| Formula | Space group | Case | Method | Remark | Result |
|---|---|---|---|---|---|
| MgHgZnS3 | P3m1 | neutral Zn interstitial, 48-atom cell, from the pure elements | r²SCAN | - | defect formation enthalpy ΔH_f 1.23 eV |
| LaPdAuIn | R3m | (11-20) surface, 9.4 Å film | PBEsol | - | specific surface energy 1.05 J/m^2 |
| Ta3S5 | P1, no. 1 | S-site Cl (site 10 of 10), Cl doping level: 10% | GAM | doubtful | cell spin magnetic moment 0.000 μ_B; largest atomic spin magnetic moment 0.000 μ_B |
| Zr2MoSi6 | C222 | (001) surface, 6.7 Å film | PBEsol | - | specific surface energy 1.87 J/m^2 |